face-centered cubic Zr, neutral hydrogen at an interstitial site, 27-site supercell, all Δμ = 0 relative to the elemental phases
functional: SevenNet-l3i5 (machine-learned potential)
formation energy: -0.3 eV

tetragonal ScZr₂C₃ in I4/mmm, no. 139, neutral scandium vacancy, 30-site supercell, all Δμ = 0 relative to the elemental phases
functional: LDA
formation energy: 8.6 eV

delafossite PdCrO₂, neutral palladium vacancy, 28-site supercell, all Δμ = 0 relative to the elemental phases
functional: PBE
remark: not the ground state
formation energy: 0.8 eV

trigonal In₆GaAlN₈ in P3m1, no. 156, neutral indium vacancy (site 2 of 2), 32-site supercell, all Δμ = 0 relative to the elemental phases
functional: PBEsol
formation energy: 6.1 eV

Co3NiSi8 in Pmmm, neutral Co vacancy (site 2 of 2), 24-atom cell, from the pure elements
functional: PBE
formation energy: 2.5 eV

monoclinic TeSe in P2, no. 3, neutral copper at an interstitial site, Se-rich environment, 24 atoms per supercell
functional: rVV10
formation energy: 0.7 eV

tetragonal GaAs in I-4m2, no. 119, neutral gallium-on-arsenic antisite, As-rich chemical potentials, 32 atoms per supercell, biaxial ε∥ = -2% in (001)
functional: PET-OMat-S (machine-learned potential)
formation energy: 2.5 eV

monoclinic ordered PbS₀.₈Se₀.₂ in C2/m, no. 12, neutral lithium at an interstitial site, 30-site supercell, all Δμ = 0 relative to the elemental phases
functional: revTPSS
remark: doubtful: it includes the strain energy of another functional's geometry
formation energy: -0.2 eV